Cl7 Ir1 Na3 (space group Cm)
functional: r2SCAN+rVV10
sizes of spin moments (with spin-orbit coupling, Ir): 0.08 μB
net spin moment (with spin-orbit coupling): 0.16 μB per formula unit

Au2 Ca1 Ga1 Zn2 (space group P-3m1)
functional: DFT (r2SCAN)
quadrupole coupling size (Au): 221 MHz
highest NQR line (Au): 110 MHz

Al1 Fe1 Mn1 S4 (space group P4_122)
functional: r2SCAN with spin–orbit coupling
magnetic anisotropy constant: -0.025 MJ/m³
magnetic anisotropy energy: -0.010 meV per magnetic atom

Fe3NiP4 (space group Pm)
functional: r2SCAN with spin–orbit coupling
orbital moments (spins along b, Ni): 0.000 μB
orbital moments (spins along [−0.04 0 1], Ni): 0.003 μB

Au1 C2 Nb4 (space group Cmcm), Mössbauer hyperfine parameters of 197Au
functional: DFT (r2SCAN)
quadrupole splitting (Au): 1.60 mm/s
field gradient Vzz (Au): 14.8 ×10²¹ V/m²
field gradient's asymmetry (Au): 0.33

SrCaSn2O6 (space group Pmn21), holes
functional: HSE06 with spin–orbit coupling
highest power factor over relaxation time (300 K): 15 ×10¹⁰ W/(m K² s)
highest power factor over relaxation time (600 K): 22 ×10¹⁰ W/(m K² s)
highest power factor over relaxation time (900 K): 24 ×10¹⁰ W/(m K² s)

Al3 Pd1 Sc2 (space group P6_3/mmc)
functional: DFT (r2SCAN)
Curie temperature: 143 K

Pd6Au2Bi (space group C2/m), 197Au Mössbauer spectrum
functional: DFT (r2SCAN)
quadrupole splitting (Au): -0.79 mm/s
field gradient Vzz (Au): -6.97 ×10²¹ V/m²
field gradient's asymmetry (Au): 0.67

α-Na3PO4 (space group P-42_1c), absolute temperature 300 K
functional: DFT (r2SCAN)
frequency below which heat is carried (50%): 73 cm-1
frequency below which heat is carried (90%): 241 cm-1

Y2IrZn (space group P21/m)
functional: DFT (r2SCAN)
width of hyperbolic range: 0.00 eV

Au1 Fr1 S3 Si1 (space group C2/m)
functional: r2SCAN+rVV10
field gradient Vzz (Au): -58.1 ×10²¹ V/m²
field gradient's asymmetry (Au): 0.02
quadrupole coupling size (Au): 768 MHz
highest NQR line (Au): 384 MHz

B2 Ge2 O5 (space group P1)
functional: DFT (r2SCAN)
rms displacement at 298 K (Ge, a): 0.095 Å
rms displacement at 298 K (Ge, b): 0.096 Å
rms displacement at 298 K (Ge, c): 0.085 Å
rms displacement at 298 K (B, a): 0.087 Å
rms displacement at 298 K (B, b): 0.090 Å
rms displacement at 298 K (B, c): 0.075 Å